DFT results

Within DD-PBE0 on HSE06 geometries, vanadium on the silicon site in Si<sub>2</sub>N<sub>2</sub>O (disilicon dinitride oxide) in Cmc2<sub>1</sub>, No. 36 (charge -1, spin 1, about C1 symmetry, nucleus: O with 1 Si at 1.59 Å and 1 V at 1.81 Å, 1.81 Å from the atom with the most spin) is found to have an isotropic hyperfine parameter a for ¹⁷O of 4.66 MHz, a uniaxial hyperfine constant b of the oxygen-17 nucleus (A∥ = a + 2b) of -0.87 MHz, a ¹⁷O NQCC of -2.63 MHz and a net unpaired spin inside the atomic Voronoi polyhedron of 0.024 electrons.
Within r2SCAN+rVV10, the band of the N-C stretch of CH2 bonded to C and N (mixed with the N-C stretch of CH3 bonded to N; the higher in wavenumber of 2 such; one mode per cell) at the reacting site before the step N-Hf(NH2)(NEtMe)2* + NH3 → N-Hf(NH2)2(NEtMe)* + HNEtMe (earlier: Hf(NEtMe)4 binds at N-H and loses NEtMe as HNEtMe, then NH3 replaces the grafted group's NEtMe with NH2, releasing HNEtMe) on β-Si<sub>3</sub>N<sub>4</sub>(0001) with 6.0 NH<sub>2</sub>/nm² and 6.0 NH/nm² (1.5 nm² supercell) is found to have a ⟨d⟩ of the stretching bonds of 1.454 Å, a Cartesian spring constant between the bonded atoms along the internuclear axis of 18.6 eV/Å² and a contribution of the assigned motion to the band of 38 %.
Within HSE06 on r2SCAN geometries, an O atom (bonded to 1 In, 1 Ga and 2 Zn; 3.60 Å from the defect) at an O vacancy (charge +2; the missing O was bonded to 1 In, 1 Ga and 2 Zn; nearest metals Zn at 2.2 Å, Zn at 2.4 Å, Ga at 2.5 Å, In at 2.6 Å and Ga at 3.5 Å) in amorphous form of InGaZnO<sub>4</sub> (remark: such values missed their lab check; a learned potential made the glass; the sign means little, as η is near 1) is found to have a ¹⁷O quadrupole coupling constant (C_Q) of -0.96 MHz.
Within LAK on r2SCAN geometries, a Zn atom (bonded to 4 O; 3.11 Å from the defect) at an O vacancy holding one H (charge -1; as H on metal; the missing O was bonded to 4 Zn; nearest metals Zn at 1.6 Å, Zn at 1.8 Å, Zn at 2.1 Å, Zn at 2.3 Å and Zn at 3.1 Å) in non-crystalline Ga-Zn oxide of metal composition Ga:Zn = 1:5 (remark: such values missed their lab check; a learned potential made the glass; it may ionize in a larger cell; metals trap two of the electrons, and in HSE06 such forms are almost never as stable as charge +1) is found to have a nuclear quadrupole coupling constant C_Q of ⁶⁷Zn of 23.1 MHz.
Within DFT (r2SCAN), an As dangling bond with mixed Al/Ga/In back bonds (one of each) near the As-terminated In<sub>0.5</sub>Ga<sub>0.5</sub>As(001)/Al<sub>2</sub>O<sub>3</sub> interface (1.0 Å into the In0.5Ga0.5As from interface 2, the lower As-terminated (001) face of In0.5Ga0.5As against Al2O3, total charge 0, reaction: As• + H2S → As-SH + H) (remark: one path at one site in one model; the released atom ends up bonded, not free; an end point may not be fully relaxed; more than one step, with one saddle converged; the path dips below its end; HSE06 and r2SCAN have different tops; not checked against measurements) is found to have a reverse barrier of 0.48 eV.
Ir<sub>In</sub> in cubic indium sesquioxide (charge +2, spin 1, on the In site with 6 O at a mean 2.18 Å, about Ci symmetry, nucleus: O with 1 Ir at 2.02 Å and 3 In at 2.22 to 2.28 Å, 2.02 Å from the atom with the most spin, mean of 2 alike) was studied in hybrid DFT (HSE06), where its smallest-magnitude principal value of the ¹⁷O hyperfine tensor equals 1.15 MHz, its oxygen-17 hyperfine interaction tensor eigenvalue with the middle absolute value equals 2.92 MHz, its principal component of A(¹⁷O) with the largest absolute value equals -4.81 MHz and its core-polarization contribution to the ¹⁷O isotropic hyperfine coupling constant equals 0.55 MHz.
Hf<sub>0.5</sub>Zr<sub>0.5</sub>O<sub>2</sub>:Ta,N (Pbcn, Ta cation fraction 12.5%, N anion fraction 6.25%) (zero pressure, one Hf<sub>14</sub>Zr<sub>14</sub>Ta<sub>4</sub>O<sub>60</sub>N<sub>4</sub> SQS) was studied in HSE06 on r2SCAN+rVV10 geometries (remark: not checked against measurements), where its theoretical VBM–CBM gap (counting any defect levels) equals 4.91 eV.
Within LC-ωPBE-D3(BJ)/SMD//B3LYP-D4, the wet-etch reaction in which liquid water breaks the Si-Si bond of silicon modeled as a SiH(SiH<sub>3</sub>)<sub>2</sub>-SiH<sub>3</sub> cluster (no added explicit water, 1 mol L⁻¹ etchant, direct reaction path bypassing any adduct) (remark: this method missed its lab check) is found to have a ΔG of the reactant complex vs. separated reactants (25 °C) of 8.7 kJ/mol, a transition-state Gibbs energy measured from the separated reactants, for formation of the Si-O bond, breaking of the Si-Si bond and transfer of H, 25 °C of 196.9 kJ/mol and a free energy of the product complex with respect to the isolated reactants at 25 °C of -22.9 kJ/mol.
An O atom (bonded to 4 In at 2.11 to 2.31 Å) in non-crystalline In-Zn oxide of metal composition In:Zn = 5:1 (defect-free quenched configuration #5) was studied in HSE06 on r2SCAN geometries (remark: such values missed their lab check; a learned potential made the glass), where its ¹⁷O quadrupole coupling constant (C_Q) equals 2.77 MHz.
the scission by aqueous OH⁻ of the Sn–N bond in a Sn(OH)<sub>3</sub>-NHSn(OH)<sub>3</sub> cluster modeling the oxidized surface of tin nitride (3 extra explicit H2O, [etchant] = 1 M, hydrolysis pathway) was studied in r2SCAN-D4/SMD//B3LYP-D4 (remark: this method missed its lab check; the metal has fewer neighbors than in many solids, so may react far more easily than its film; the metal may hold too few waters; ωB97M-V's barriers on metals are below measured ones; forms with a further bridge, which can be much lower, were left out), where its maximum Gibbs energy rise from the reactants or any minimum to a later transition state at 25 °C equals 64.8 kJ/mol and its log₁₀(k<sub>TST</sub>/s⁻¹) per bond (25 °C, [etchant] = 1 M) equals 1.4.
Si on B's site next to Si on B's site in BN in F-43m (charge 0, atom: N with 2 B at 1.48 Å and 2 Si at 1.74 Å, 1.7 Å from the defect) was studied in HSE06 ΔSCF on r2SCAN geometries (remark: such values missed their lab check), where its N 1s core-level shift relative to the perfect crystal equals -1.04 eV.
The band of the rock of GeH3 bonded to Ge (2 modes per cell) at the reacting site after the step Ge2H6(g) → Ge2H5* + H* (at the two atoms of one dimer (bare Ge and bare Ge)) on Si(001)-2×1 with all other surface sites capped by H (2.4 nm² supercell) was studied in rev-vdW-DF2 (remark: the product may have lower forms), where its ω<sub>harm</sub> (intensity-weighted mean) equals 441 cm-1.
Within hybrid DFT (HSE06), Mg on Al's site next to interstitial Cu in α-Al2O3 in R-3c (charge +1, spin 1/2, about C1 symmetry, nucleus: O with 4 Al at 1.90 to 2.08 Å and 1 Cu at 2.09 Å, 2.09 Å from the atom with the most spin) is found to have a smallest-magnitude principal value of the ¹⁷O hyperfine tensor of 2.82 MHz, an oxygen-17 hyperfine interaction tensor eigenvalue with the middle absolute value of 4.57 MHz, a principal component of A(¹⁷O) with the largest absolute value of 4.77 MHz and a core-polarization contribution to the ¹⁷O isotropic hyperfine coupling constant of -0.38 MHz.
An O atom (neighbours Ga at 1.81 Å (which has 4 O), Ga at 1.85 Å (3 O), Zn at 1.99 Å (4 O); 3.6 Å from the defect) at an O vacancy holding one H (charge 0; as H on metal; the missing O was bonded to 2 Ga and 1 Zn; nearest metals Ga at 1.7 Å, Ga at 1.9 Å, Zn at 2.0 Å, Zn at 3.1 Å and Ga at 3.3 Å) in non-crystalline Ga-Zn oxide of metal composition Ga:Zn = 2:1 was studied in DFT (r2SCAN) (remark: not checked against measurements; a learned potential made the glass; it may ionize in a larger cell; this form is never the stable one in HSE06), where its ¹⁷O isotropic hyperfine coupling constant equals -105 MHz, its smallest-magnitude principal value of the ¹⁷O hyperfine tensor equals -97.0 MHz, its oxygen-17 principal hyperfine parameter A of intermediate magnitude equals -97.0 MHz and its principal value of A(¹⁷O) with the largest magnitude equals -120 MHz.
Within HSE06 on r2SCAN geometries, an O atom (bonded to 1 Ga and 2 Zn; 3.41 Å from the defect) at an O vacancy holding two H (charge +2; as one H on metal and a hydroxyl; the missing O was bonded to 2 Ga and 1 Zn; nearest metals Zn at 1.7 Å, Ga at 1.8 Å, Ga at 3.0 Å, Ga at 3.1 Å and Ga at 3.6 Å) in non-crystalline Ga-Zn oxide of metal composition Ga:Zn = 1:1 (remark: such values missed their lab check; a learned potential made the glass; includes a lasting rearrangement of the glass) is found to have a ¹⁷O quadrupole coupling constant (C_Q) of 5.33 MHz.
An In atom (bonded to 6 O; 3.55 Å from the defect) at an O vacancy holding one H (charge -1; as H on metal; the missing O was bonded to 4 Zn; nearest metals Zn at 1.7 Å, Zn at 1.8 Å, Zn at 1.9 Å, Zn at 2.1 Å and Zn at 3.2 Å) in non-crystalline In-Zn oxide of metal composition In:Zn = 1:5 was studied in HSE06 on r2SCAN geometries (remark: such values missed their lab check, which had only other elements; a learned potential made the glass; it may ionize in a larger cell; metals trap two of the electrons, and in HSE06 such forms are almost never as stable as charge +1), where its ¹¹⁵In C_Q equals 215 MHz.
Within HISS, an O vacancy near the interface of orthorhombic Hf0.5Zr0.5O2(100) on amorphous SiO2 (0.6 Å into the amorphous SiO2 from interface 1, total charge +2, reaction: H in the O vacancy + H on a nearby anion → the vacancy + H2) (remark: one path at one site in one model; the products have a lower arrangement; not checked against measurements) is found to have an energy difference between final and initial states, E<sub>f</sub> − E<sub>i</sub> of 1.79 eV.
An ordered monolayer of the phosphonic acid C12H24F3O3P (R-PO(OH)2 → RPO3H* + ½ H2, R = 12,12,12-trifluorododecyl) on unmodified platinum (111) (4.28 molecules/nm², 2 per cell) was studied in BEEF-vdW on rev-vdW-DF2 geometries (remark: this kind of calculation missed its lab check; such changes were mostly too negative), where its work-function modification Δϕ due to the coating equals 0.00 eV.
Within PBEsol on HSE06 geometries, Zn on Hf's site in HfZrO4 in Pc (polar orthorhombic phase, Hf and Zr in alternate (001) planes, charge -1, spin 1/2, about C1 symmetry, nucleus: Hf with 7 O at 2.03 to 2.27 Å, 4.69 Å from the atom with the most spin) (remark: this charge is never the stable one) is found to have a net unpaired spin inside the atomic Voronoi polyhedron of 0.001 electrons.
Within DFT (r2SCAN), interstitial vanadium in alpha-quartz germanium oxide in P3<sub>1</sub>21, No. 152 (most stable configuration on the diffusion path) (remark: a rival form or path lies close; not checked against measurements) is found to have a trace of the relaxation volume tensor for q = +2, E<sub>F</sub> at the VBM of 12.2 Å³ and a V<sub>rel</sub> (q = +2, E<sub>F</sub> = CBM) of 25.6 Å³.
Within DD-PBE0 on HSE06 geometries, Ge on La's site next to Ge on La's site in hexagonal La2O3 in P-3m1 (charge +1, spin 1/2, about C1 symmetry) (remark: this charge is never the stable one) is found to have a combined contribution of all germanium atoms to the net spin magnetisation of 0.49 electrons, a combined contribution of all lanthanum atoms to the net spin magnetisation of 0.03 electrons and a combined contribution of all oxygen atoms to the net spin magnetisation of 0.48 electrons.
An O atom (bonded to 4 In; 2.70 Å from the defect) (the lower in shift of 2 such) at an O vacancy holding one H (charge -1; as H on metal; the missing O was bonded to 4 In; nearest metals In at 1.8 Å, In at 1.9 Å, In at 2.1 Å, In at 2.8 Å and Ga at 3.7 Å) in amorphous 5:1:3 indium-gallium-zinc oxide was studied in DFT (r2SCAN) (remark: not checked against measurements; a learned potential made the glass; it may ionize in a larger cell; metals trap two of the electrons, and in HSE06 such forms are almost never as stable as charge +1; without the cell's charged background, about 0.2 eV higher per unit of positive charge; with the core hole its sign may differ), where its O 1s binding energy shift without final-state effects, relative to the O average in the defect-free film equals -0.10 eV and its initial-state O 1s core-level binding energy shift relative to the same atom in the defect-free structure equals -0.02 eV.
interstitial hydrogen in amorphous indium tin oxide (In:Sn = 5:1) (number of atoms: 155, sample index: 1) was studied in DFT (r2SCAN) (remark: a learned potential made the glass; not checked against measurements), where its site-averaged energy over all O sites above the lowest-energy form found, q = +1 equals 0.92 eV and its std. dev. of E over all O sites, charge state +1 equals 0.44 eV.
the reaction Ti(CH3)2Cp2* → Ti(CH2)(CH3)Cp2* + H* on Si-terminated C54-TiSi2(111) precovered with 8.8 Si per nm² (1.82 nm² surface supercell) was studied in RPBE//rev-vdW-DF2 (remark: the search may have missed a lower arrangement of the layer; only an estimate, as no saddle converged), where its TS energy vs. gas-phase reactant equals 1.14 eV and its ΔE<sub>a</sub>,app (covered − clean), with gas-phase reference states equals -0.05 eV.
Sb on Ni's site in amorphous Ni55W45 (mean over sites) was studied in DFT (r2SCAN) (remark: this method missed its lab check; a learned potential made the glass; only 2 sites gave a value; sites were chosen for an easy hop of the host's atom), where its difference in vacancy-mediated diffusion activation energy from Ni self-diffusion, taken as barrier difference less vacancy binding energy equals -0.59 eV.
The band of the twist of CH2 bonded to C and N (mixed with the rock of CH3 bonded to C; the lower in wavenumber of 2 such; one mode per cell) at the reacting site before the step O-H* + (O)2Hf(NEtMe)2* → (O)3Hf(NEtMe)* + HNEtMe (earlier: Hf(NEtMe)4 binds at O-H and loses NEtMe as HNEtMe, then the grafted group loses NEtMe as HNEtMe to another O-H) on amorphous SiO<sub>2</sub> with 4.1 OH/nm² (1.5 nm² supercell) was studied in rev-vdW-DF2 (remark: such values missed their lab check in r2SCAN+rVV10; one small patch, and a learned potential made the glass), where its band position (harmonic approximation) equals 1250 cm-1.
Si dangling bond with two N and one O back bonds near the Si(001)/Si<sub>4</sub>O<sub>5</sub>N<sub>2</sub> interface (1.9 Å into the amorphous Si4O5N2 from interface 1, total charge 0, reaction: Si-H + H2S → Si-SH + H2) was studied in r2SCAN+rVV10 + transition-state theory with a kT/h prefactor (remark: one path at one site in one model; an end point may not be fully relaxed; not checked against measurements), where its log10 k<sub>f</sub> (k<sub>f</sub> in s⁻¹, ZPE-corrected) at 125 °C equals -13.7 and its log10 k<sub>f</sub> (k<sub>f</sub> in s⁻¹, ZPE-corrected) at 400 °C equals -2.6.
Within DFT (r2SCAN), interstitial oxygen at the (113)[1-10] Σ11 symmetric tilt grain boundary of fluorite NiSi<sub>2</sub> (Γ = 1/0.72 atoms/nm²) (remark: not checked against measurements; it's nearly two separate defects in one place) is found to have a most negative segregation energy from an interstitial site in bulk NiSi<sub>2</sub> (negative if segregation is favoured) of -1.93 eV.
As<sub>In</sub> in ZB indium(III) phosphide (spin-polarized, total moment 0 μB at charge state +2 and 1 μB at charge state +1) was studied in HISS (remark: such values missed their lab check), where its photoluminescence linewidth at 0 K for recombination of a conduction-band electron with the defect in charge state +2 equals 0.21 eV and its emission bandwidth at 0 K for hole capture by a center of charge +1 equals 0.20 eV.
Within DFT (r2SCAN), substitutionally Ce-doped MgZnO<sub>2</sub> (Pmc21, 6.25% of Mg sites, 1.3×10²¹ cm⁻³) (ordered alloy, neutral dopants in a periodic supercell, undoped r2SCAN lattice parameters, without SOC) (remark: not checked against measurements; dopant states pin the Fermi level, so the carrier count is an estimate) is found to have an electron–dopant scattering potential (rms matrix element × cell volume) for states 0.74 Å⁻¹ apart and 1.26 eV from the band edge of 50 eV Å³.
Within HSE06 on r2SCAN geometries, an O atom (bonded to 2 In, 1 Ga and 1 Zn; 3.25 Å from the defect) at an O vacancy with one H 3.4 Å away (charge -1; as H on metal; the missing O was bonded to 3 In and 1 Zn; the metals nearest to the vacant site are Ga at 1.6 Å, In at 1.7 Å, In at 2.4 Å, Zn at 3.0 Å and In at 3.6 Å) in amorphous 2:1:1 indium-gallium-zinc oxide (remark: such values missed their lab check; a learned potential made the glass; metals trap two of the electrons, and in HSE06 such forms are almost never as stable as charge +1) is found to have a ¹⁷O quadrupole coupling constant (C_Q) of -3.84 MHz.
Within RPBE//r2SCAN+rVV10, the reaction CH3* + H* → CH4(g) (recombinative desorption) at an adatom and the nearest rest atom (N-CH3 and In-H) on (2×2) N-adatom reconstruction of InN(0001) (otherwise H-covered) (surface cell area 1.30 nm²) (remark: not checked against measurements; a structure isn't fully relaxed) is found to have a ΔE<sub>rxn</sub> (separated products) of 0.92 eV and a product desorption energy of -0.13 eV.